DFT results

The Sb-H pair (Sb_Si–H_i) in Si (charge 0, C3v symmetry, local vibrational mode: the 2nd highest of 2, a bend or wag of H across its bond to Si, 2-fold degenerate) was studied in DFT-r2SCAN, where its harmonic frequency ω equals 805 cm⁻¹, its harmonic wavenumber for a supercell of 64 lattice sites with single-k-point sampling equals 814 cm⁻¹ and its harmonic wavenumber with deuterium substituted for the hydrogen atom of the defect equals 577 cm⁻¹.

Within rev-vdW-DF2, the band of the bend of NH bonded to two Si (the lower in wavenumber of 2 such; one mode per cell) at the reacting site before the step N-H* + SiMe3Cl → N-SiMe2Cl* + CH4 on β-Si3N4(0001) with 6.0 NH2/nm² and 6.0 NH/nm² (A_cell = 1.5 nm²) (remark: such values missed their lab check in r2SCAN+rVV10; less sure, as it couples to atoms that were held) is found to have a harmonic frequency ω of 781 cm⁻¹.

Within r2SCAN+rVV10, the band of the O-H stretch of OH bonded to Hf (the 2nd highest in wavenumber of 3 such; one mode per cell) at the reacting site before the step Hf-O-H* + HfCl4 → Hf-O-HfCl3* + HCl (earlier: HfCl4 binds at O-H and loses Cl as HCl, then H2O replaces the grafted group's Cl with OH, releasing HCl (three times)) on low-cristobalite SiO2(101) (single-silanol coverage: 4.9 nm⁻²) (A_cell = 1.6 nm²) (remark: such values missed their lab check in r2SCAN+rVV10) is found to have a harmonic frequency ω of 3852 cm⁻¹, an anharmonic frequency (Morse estimate) of 3667 cm⁻¹ and a vibrational wavenumber in the harmonic approximation with hydrogen exchanged for deuterium of 2806 cm⁻¹.

Within rev-vdW-DF2, the band of the skeletal bend at CH bonded to two C and Ru (mixed with the skeletal bend at C bonded to two C and N; 2 modes per cell) at the reacting site after the step aniline → NHPh* + H* (aniline dissociates at a bond to H) on bare (0001)-oriented Ru (A_cell = 1.0 nm²) (remark: such values missed their lab check in r2SCAN+rVV10; the product may have lower forms) is found to have an intensity-weighted mean harmonic frequency of 540 cm⁻¹.